Computed values

Task: estimate the DFT-r2SCAN result for O6 Re1 Sb1 [R-3].
Answer: modulus of rigidity 93.2 GPa and Young's modulus E 195 GPa

Task: estimate the DFT-r2SCAN result for B1 N1 U1 [Cmcm] (spin-restricted).
Answer: modulus of rigidity 155 GPa and Young's modulus E 383 GPa

Q: What does r2SCAN+rVV10 give for KNi2AlO6 [P63/mcm]?
A: The modulus of rigidity is 37 GPa and the Young's modulus E is 96 GPa.

Q: What does r2SCAN+rVV10 give for C2 Mg1 N4 Zn1 [R-3m]?
A: The modulus of rigidity is 27 GPa and the Young's modulus E is 76 GPa.

Task: estimate the DFT-r2SCAN result for B2 Eu1 Ir2 [Fddd].
Answer: modulus of rigidity 68 GPa and Young's modulus E 182 GPa

Q: What does DFT-r2SCAN give for Cr1 N6 W3 [C2/m]?
A: The modulus of rigidity is 220 GPa and the Young's modulus E is 536 GPa.

Experiment gives CaMg(CO3)2 (dolomite, R-3) a shear modulus of 45 GPa and a Young's modulus of 116.6 GPa.
Task: estimate the DFT-r2SCAN result for CaMg(CO3)2 [R-3c].
Answer: modulus of rigidity 39 GPa and Young's modulus E 103 GPa

Q: What does DFT-r2SCAN give for NbW8Mn [R3m] (no spin)?
A: The modulus of rigidity is 141 GPa and the Young's modulus E is 366 GPa.

Task: estimate the DFT-r2SCAN result for V3Co [Pm-3n].
Answer: modulus of rigidity 120.1 GPa and Young's modulus E 307 GPa

Task: estimate the DFT-r2SCAN result for La2 O9 U2 [P-3m1].
Answer: modulus of rigidity 52 GPa

Task: estimate the DFT-r2SCAN result for Lu1 Ru3 Si2 [P6/mmm].
Answer: modulus of rigidity 91.1 GPa and Young's modulus E 237 GPa

Task: estimate the DFT-r2SCAN result for B1 Ga1 W1 [Cmcm].
Answer: modulus of rigidity 143 GPa and Young's modulus E 359 GPa

Task: estimate the DFT-PBE result for P2 Re1 [Pnnm].
Answer: modulus of rigidity 121.4 GPa and Young's modulus E 301 GPa

Task: estimate the DFT-r2SCAN result for Li3SbO4 [P2/c].
Answer: modulus of rigidity 64 GPa and Young's modulus E 158 GPa

Q: What does DFT-r2SCAN give for Li5 N3 Ni3 [P-62m]?
A: The modulus of rigidity is 51 GPa and the Young's modulus E is 127 GPa.

Q: What does DFT-r2SCAN give for Al1 Ge2 Ru3 Ti3 [P-62m]?
A: The modulus of rigidity is 95 GPa and the Young's modulus E is 245 GPa.